Calculated properties

Formula & Space group & Method & Result \\
\hline
Y$_5$ScSe$_6$ & C2/m & DFT-r2SCAN & average partial charge on yttrium by Bader partitioning 1.68 e; average partial charge on scandium by Bader partitioning 1.56 e; average partial charge on selenium by Bader partitioning -1.66 e \\
TlF & Pbcm & r2SCAN+rVV10 & average partial charge on thallium by Bader partitioning 0.79 e; average partial charge on fluorine by Bader partitioning -0.79 e \\
C28H22CuF12N8OP2 & C2 & r2SCAN+rVV10 & average partial charge on fluorine by Bader partitioning -0.83 e \\
Sc$_3$MgO & Cm & DFT-r2SCAN & average partial charge on oxygen by Bader partitioning -1.56 e \\
SrBi$_2$O(BO$_3$)$_2$ & P6$_3$/m & r2SCAN+rVV10 & average partial charge on strontium by Bader partitioning 1.65 e; average partial charge on bismuth by Bader partitioning 1.96 e; average partial charge on boron by Bader partitioning 2.40 e; average partial charge on oxygen by Bader partitioning -1.48 e \\
NaCoHP$_2$O$_7$ & P1 & r2SCAN+U & average partial charge on sodium by Bader partitioning 0.91 e; average partial charge on cobalt by Bader partitioning 1.50 e; average partial charge on hydrogen by Bader partitioning 0.66 e; average partial charge on phosphorus by Bader partitioning 3.88 e; average partial charge on oxygen by Bader partitioning -1.55 e \\
SrMg$_4$Au & Pmma & DFT-r2SCAN & average partial charge on strontium by Bader partitioning 1.25 e; average partial charge on magnesium by Bader partitioning 0.71 e; average partial charge on gold by Bader partitioning -4.09 e \\
arsenopyrite-type RhSb$_2$ & - & DFT-r2SCAN & average partial charge on rhodium by Bader partitioning -0.58 e; average partial charge on antimony by Bader partitioning 0.29 e \\
Li$_2$HfSe$_2$S & Immm & DFT-r2SCAN & average partial charge on lithium by Bader partitioning 0.90 e; average partial charge on hafnium by Bader partitioning 2.18 e; average partial charge on selenium by Bader partitioning -1.28 e; average partial charge on sulfur by Bader partitioning -1.43 e \\
SrB$_2$O$_4$ & P2$_1$/c & DFT-r2SCAN & average partial charge on strontium by Bader partitioning 1.67 e; average partial charge on boron by Bader partitioning 2.42 e; average partial charge on oxygen by Bader partitioning -1.63 e \\
Hf$_2$Ir$_2$Al & Immm & DFT-r2SCAN & average partial charge on hafnium by Bader partitioning 1.72 e; average partial charge on iridium by Bader partitioning -2.64 e; average partial charge on aluminum by Bader partitioning 1.84 e \\
Cs$_2$TeAt$_6$ & Fm-3m & r2SCAN+rVV10 & average partial charge on cesium by Bader partitioning 0.82 e; average partial charge on tellurium by Bader partitioning 0.60 e; average partial charge on astatine by Bader partitioning -0.38 e \\
KNaLiBr$_3$ & P2$_1$/m & r2SCAN+rVV10 & average partial charge on potassium by Bader partitioning 0.85 e; average partial charge on sodium by Bader partitioning 0.87 e; average partial charge on lithium by Bader partitioning 0.89 e; average partial charge on bromine by Bader partitioning -0.87 e \\
C5H9Cl2O3V & C2/c & r2SCAN+rVV10 & average partial charge on vanadium by Bader partitioning 2.14 e; average partial charge on hydrogen by Bader partitioning 0.05 e; average partial charge on carbon by Bader partitioning 0.27 e; average partial charge on oxygen by Bader partitioning -0.94 e; average partial charge on chlorine by Bader partitioning -0.55 e \\
Ni$_2$PdTe$_3$ & P2$_1$/m & r2SCAN+rVV10 & average partial charge on nickel by Bader partitioning 0.07 e; average partial charge on palladium by Bader partitioning -0.17 e; average partial charge on tellurium by Bader partitioning 0.01 e \\
ZrCu$_2$P$_2$ & Cmcm & DFT-r2SCAN & average partial charge on zirconium by Bader partitioning 1.75 e; average partial charge on copper by Bader partitioning 0.06 e; average partial charge on phosphorus by Bader partitioning -0.94 e \\
Sr3La4Te8 & C2/m & r2SCAN+rVV10 & average partial charge on strontium by Bader partitioning 1.44 e; average partial charge on lanthanum by Bader partitioning 1.65 e; average partial charge on tellurium by Bader partitioning -1.37 e \\
ZrCo$_6$Zn$_5$ & Cmmm & DFT-r2SCAN & average partial charge on zirconium by Bader partitioning 1.41 e; average partial charge on cobalt by Bader partitioning -0.27 e; average partial charge on zinc by Bader partitioning 0.04 e \\
SmV$_2$O$_6$(IO$_3$) & Pbcm & DFT-r2SCAN & average partial charge on samarium by Bader partitioning 2.35 e; average partial charge on vanadium by Bader partitioning 2.30 e; average partial charge on iodine by Bader partitioning 2.75 e; average partial charge on oxygen by Bader partitioning -1.08 e \\
VPt3 & Pm-3m & DFT-r2SCAN & average partial charge on vanadium by Bader partitioning 1.40 e; average partial charge on platinum by Bader partitioning -0.47 e \\
V$_4$CrRu$_5$ & P4/mmm & DFT-r2SCAN & average partial charge on vanadium by Bader partitioning 1.14 e; average partial charge on chromium by Bader partitioning 0.70 e; average partial charge on ruthenium by Bader partitioning -1.05 e \\
C$_6$H$_8$ClNO$_3$ & P2$_1$/c & r2SCAN+rVV10 & average partial charge on carbon by Bader partitioning 0.47 e; average partial charge on hydrogen by Bader partitioning 0.37 e; average partial charge on oxygen by Bader partitioning -1.24 e; average partial charge on nitrogen by Bader partitioning -1.35 e; average partial charge on chlorine by Bader partitioning -0.76 e \\
La$_3$MgAlSe$_7$ & P6$_3$ & r2SCAN+rVV10 & average partial charge on lanthanum by Bader partitioning 1.88 e; average partial charge on magnesium by Bader partitioning 1.67 e; average partial charge on aluminum by Bader partitioning 2.24 e; average partial charge on selenium by Bader partitioning -1.36 e \\
Sc$_5$TiAu$_6$ & Immm & DFT-r2SCAN & average partial charge on scandium by Bader partitioning 1.65 e; average partial charge on titanium by Bader partitioning 1.15 e; average partial charge on gold by Bader partitioning -1.57 e \\
C14H30N2O14 & P-1 & r2SCAN+rVV10 & average partial charge on carbon by Bader partitioning 0.76 e; average partial charge on hydrogen by Bader partitioning 0.30 e; average partial charge on oxygen by Bader partitioning -1.25 e; average partial charge on nitrogen by Bader partitioning -1.10 e \\
Sc$_3$Ga$_5$ & Cmcm & DFT-r2SCAN & average partial charge on scandium by Bader partitioning 1.46 e; average partial charge on gallium by Bader partitioning -0.88 e \\
CaLa$_3$Ir$_8$ & R3m & DFT-r2SCAN & average partial charge on calcium by Bader partitioning 1.37 e; average partial charge on lanthanum by Bader partitioning 1.50 e; average partial charge on iridium by Bader partitioning -0.73 e \\
Rb$_3$PbMg$_2$Cl$_9$ & P-3m1 & r2SCAN+rVV10 & average partial charge on rubidium by Bader partitioning 0.89 e; average partial charge on lead by Bader partitioning 1.34 e; average partial charge on magnesium by Bader partitioning 1.74 e; average partial charge on chlorine by Bader partitioning -0.83 e \\
Sc$_6$C$_3$P & P2$_1$/m & DFT-r2SCAN & average partial charge on scandium by Bader partitioning 1.54 e; average partial charge on carbon by Bader partitioning -2.39 e; average partial charge on phosphorus by Bader partitioning -2.06 e \\
La$_2$SF$_4$ & R-3m & DFT-r2SCAN & average partial charge on lanthanum by Bader partitioning 2.28 e; average partial charge on sulfur by Bader partitioning -1.33 e; average partial charge on fluorine by Bader partitioning -0.80 e \\
Ba2CoTiO6 & C2/m & r2SCAN+U & average partial charge on barium by Bader partitioning 1.61 e; average partial charge on cobalt by Bader partitioning 1.75 e; average partial charge on titanium by Bader partitioning 2.30 e; average partial charge on oxygen by Bader partitioning -1.21 e \\
C$_{14}$H$_{10}$O$_6$U & C2/m & r2SCAN+rVV10 & average partial charge on uranium by Bader partitioning 3.11 e; average partial charge on hydrogen by Bader partitioning 0.07 e; average partial charge on carbon by Bader partitioning 0.22 e; average partial charge on oxygen by Bader partitioning -1.14 e \\